Simulation summary

PET-OMat-S+D3(BJ) (machine-learned potential) predicts that monoclinic CdHg6SeTe2S4 in #8 has a shear modulus (Hill average) of 11.87 GPa, a Young's modulus (Hill average) of 32.79 GPa, a highest zone-centre vibration of the computed cell of 272.8 cm⁻¹, an energy of mixing from CdHg6SeTe6 and CdHg6SeS6 in the Imm2 structure of 5.674 meV/atom, a Poisson's ratio (Hill average) of 0.381 and a longitudinal speed of sound in a polycrystal of 2.901 km/s. PET-OMat-S (machine-learned potential) predicts that rhombohedral Pd3AuBi2Sb6 in #148 has a shear modulus (Hill average) of 20.99 GPa, a Young's modulus (Hill average) of 57.66 GPa, an elastic constant C11 of 101.2 GPa, an elastic constant C12 of 59.31 GPa, an elastic constant C13 of 65.97 GPa and an elastic constant C33 of 101.5 GPa. PET-MAD-S 1.6 (machine-learned potential) predicts that Ba2Mg2Au2SiGe3 in C2 has a shear modulus (Hill average) of 40.36 GPa, a Young's modulus (Hill average) of 99.19 GPa, a highest zone-centre vibration of the computed cell of 305.6 cm⁻¹, an energy of mixing from BaMgAuSi2 and BaMgAuGe2 in the I-4m2 structure of -0.763 meV/atom, a Poisson's ratio (Hill average) of 0.229 and a longitudinal speed of sound in a polycrystal of 4.050 km/s. MACE-MPA-0 (machine-learned potential) predicts that tetragonal MgSc3In2 in #123 has a shear modulus (Hill average) of 24.94 GPa, a Young's modulus (Hill average) of 65.43 GPa, an elastic constant C11 of 68.39 GPa, an elastic constant C12 of 55.71 GPa, an elastic constant C13 of 51.42 GPa and an elastic constant C33 of 68.15 GPa. PET-OMAD-S (machine-learned potential) predicts that Ta5Mo in Cmmm has a shear modulus (Hill average) of 31.70 GPa, a Young's modulus (Hill average) of 89.97 GPa, a highest zone-centre vibration of the computed cell of 198.9 cm⁻¹, a Poisson's ratio (Hill average) of 0.419, a longitudinal speed of sound in a polycrystal of 3.762 km/s and a transverse speed of sound in a polycrystal of 1.404 km/s. PET-OMAD-S+D3(BJ) (machine-learned potential) gives Hf6In2S in Fm-3m a shear modulus (Hill average) of 35.31 GPa, a Young's modulus (Hill average) of 95.92 GPa, an elastic constant C11 of 148.5 GPa, an elastic constant C12 of 94.70 GPa, an elastic constant C44 of 42.35 GPa and a Poisson's ratio (Hill average) of 0.358. PET-MAD-S 1.6 (machine-learned potential) gives FrAsH in C2/m (remark: doubtful: it relaxed to a cell whose proportions differ from the given one's by over 8%) a shear modulus (Hill average) of 5.98 GPa, a Young's modulus (Hill average) of 15.23 GPa, a Poisson's ratio (Hill average) of 0.273, a longitudinal speed of sound in a polycrystal of 1.890 km/s, a transverse speed of sound in a polycrystal of 1.057 km/s and an elastic Debye temperature of 111.6 K. MACE-MPA-0 (machine-learned potential) gives rhombohedral CaZnSbH in #160 a shear modulus (Hill average) of 29.54 GPa, a Young's modulus (Hill average) of 71.97 GPa, an elastic constant C11 of 78.91 GPa, an elastic constant C12 of 27.18 GPa, an elastic constant C13 of 17.43 GPa and an elastic constant C33 of 101.8 GPa. SevenNet-0 (machine-learned potential) predicts that KLiCd3O4 in Cm has a shear modulus (Hill average) of 24.26 GPa, a Young's modulus (Hill average) of 64.18 GPa and a Poisson's ratio (Hill average) of 0.323. PBEsol gives monoclinic Hf3CoSi3 in #12 a shear modulus (Hill average) of 103.1 GPa, a Young's modulus (Hill average) of 258.2 GPa and a Poisson's ratio (Hill average) of 0.252. SevenNet-0 (machine-learned potential) predicts that monoclinic Co3NiCu6 in #5 has a shear modulus (Hill average) of 43.87 GPa, a Young's modulus (Hill average) of 120.5 GPa, a highest zone-centre vibration of the computed cell of 253.1 cm⁻¹, an energy of mixing from Co2Cu3 and Ni2Cu3 in the Immm structure of 15.67 meV/atom, a Poisson's ratio (Hill average) of 0.373 and a longitudinal speed of sound in a polycrystal of 4.900 km/s. PBEsol gives Rb2NiBr5 in I4mm a shear modulus (Hill average) of 5.57 GPa, a Young's modulus (Hill average) of 14.67 GPa, an elastic constant C11 of 20.03 GPa, an elastic constant C12 of 9.75 GPa, an elastic constant C13 of 10.94 GPa and an elastic constant C33 of 16.69 GPa. EAM (force field) predicts that orthorhombic Cu12AlAg3 in #71 (remark: doubtful: it relaxed to a cell whose proportions differ from the given one's by over 8%) has a shear modulus (Hill average) of 23.97 GPa, a Young's modulus (Hill average) of 67.35 GPa, a highest zone-centre vibration of the computed cell of 285.5 cm⁻¹, a Poisson's ratio (Hill average) of 0.405, a longitudinal speed of sound in a polycrystal of 4.187 km/s and a transverse speed of sound in a polycrystal of 1.672 km/s. SevenNet-0 (machine-learned potential) predicts that orthorhombic CuAg6Pd5Sn4 in #42 has a shear modulus (Hill average) of 15.66 GPa, a Young's modulus (Hill average) of 44.67 GPa, a highest zone-centre vibration of the computed cell of 164.9 cm⁻¹, an energy of mixing from Cu3Ag3Sn2 and Ag3Pd3Sn2 in the Pmm2 structure of -10.99 meV/atom, a Poisson's ratio (Hill average) of 0.426 and a longitudinal speed of sound in a polycrystal of 3.460 km/s. MACE-MPA-0 (machine-learned potential) gives trigonal Cd6Zn6S9TeSe2 in #157 a shear modulus (Hill average) of 19.86 GPa, a Young's modulus (Hill average) of 52.96 GPa, a highest zone-centre vibration of the computed cell of 302.2 cm⁻¹, an energy of mixing from Cd2Zn2S3Se and Cd2Zn2S3Te in the P3m1 structure of 0.697 meV/atom, a Poisson's ratio (Hill average) of 0.333 and a longitudinal speed of sound in a polycrystal of 4.146 km/s. r2SCAN gives orthorhombic ZrSeS in #74 a shear modulus (Hill average) of 27.67 GPa, a Young's modulus (Hill average) of 68.11 GPa, an energy of mixing from ZrS2 and ZrSe2 in the Fd-3m structure of 1.293 meV/atom, a Poisson's ratio (Hill average) of 0.231, a longitudinal speed of sound in a polycrystal of 4.220 km/s and a transverse speed of sound in a polycrystal of 2.497 km/s.